Computed values

GW (G0W0 from PBE) run on zinc-blende gallium arsenide finished: calculated E_g = 0.57 eV; vs experimental value: band gap = 1.4 eV (300 K)
PBEsol run on defect chalcopyrite ZnGa2S4 (space group I-4), -0.5% uniaxial strain along [100] finished: hole effective mass m_h* harmonically averaged over directions = 0.434 mₑ, elastic strain energy = 0.103 meV/atom, uniaxial normal stress (compression negative) = -0.240 GPa
PBEsol run on TiWN₂ (space group R3̄m), P = 1.5 GPa finished: volume = 9.6 A^3/atom
revPBE+D3(BJ) run on disilicon dinitride oxide (space group Cmc2₁), P = 10 GPa finished: calculated minimum direct band gap = 5.812 eV
MACE-MPA-0 (machine-learned potential) run on Ag₃Zn₃SnGe (space group Pm) finished: formation enthalpy = 0.07 eV atom⁻¹
r2SCAN run on hexagonal cesium nickel fluoride finished: magnetization M = 0.40 μB/atom; vs experimental value: CsNiF3 (phase not stated): saturation moment per atom = 0.12 μB (4.2 K, not the form ordering near 2.7 K)
PET-MAD-S 1.6 (machine-learned potential) run on ScCd₄ (space group I4/m) finished: formation enthalpy = -0.15 eV atom⁻¹
LAK run on LiNbS₃ (space group C2/m) (remark: doubtful: it includes the strain energy of another functional's geometry) finished: formation enthalpy = -1.14 eV atom⁻¹
MACE-MPA-0 (machine-learned potential) run on ordered Mg₀.₅Cd₀.₂₅Zn₀.₂₅O (space group P3m1), shear strain of +6.75% between the [11̄00] and [0001] directions (remark: without LO-TO splitting) finished: top zone-centre optical mode = 567 cm⁻¹
HSE06 run on ordered In₀.₅Ga₀.₅As (space group P3m1) finished: calculated E_g = 0.22 eV; vs experimental value: In0.5Ga0.5As (alloy, F-43m): band gap = 0.75 eV
PBE run on CdZnS2 (space group P-4m2), +1% uniaxial strain along [110] finished: hole effective mass m_h* harmonically averaged over directions = 0.339 mₑ
WC run on SrCuSnO4 (space group I4mm) (remark: doubtful: it includes the strain energy of another functional's geometry) finished: formation enthalpy = -1.54 eV atom⁻¹
r2SCAN run on Ba₂ZrPbO₆ (space group I4/m) finished: volume = 15.3 A^3/atom
PBEsol run on L12 Pt₃Zn finished: electronic DOS in a window of about ±0.2 eV centered on the Fermi energy = 0.896 states/eV per atom
PBEsol run on ZnH₂O₂, isolated sheet finished: electron effective mass = 0.53 mₑ
PET-OMat-S (machine-learned potential) run on YScB₂O₆ (space group R3̄), +3% (0001) biaxial strain, out-of-plane dimension fixed finished: elastic strain energy = 23.20 meV/atom, average of the two in-plane principal stresses (tension taken as positive) = 10.40 GPa
PET-MAD-S 1.6 (machine-learned potential) run on MoSi₂C₃ (space group P3m1) finished: formation enthalpy = 0.03 eV atom⁻¹
PBE+D3(BJ) run on cubic aluminum phosphide finished: bulk modulus B_0 = 89 GPa; vs experimental value: bulk modulus = 95 GPa
PBE run on NbGeO4 (space group Cmmm) (remark: without LO-TO splitting) finished: top zone-centre optical mode = 702 cm⁻¹
PBEsol run on ScInGa₂O₆ (space group R3) finished: formation enthalpy = -2.24 eV atom⁻¹
optB88-vdW run on ordered Hf₀.₅Ti₀.₅O₂ (space group Pmn2₁), P = 5 GPa finished: calculated minimum direct band gap = 2.117 eV
PET-OMat-S (machine-learned potential) run on MgLiBi (space group P4/nmm) finished: volume = 23.5 A^3/atom
PBE+U run on ordered Hf₀.₅Zr₀.₅O₂ (space group P4̄2₁m) finished: volume = 13.0 A^3/atom
TPSS run on In₂AlPAs₂ (space group Cm) finished: volume = 26.0 A^3/atom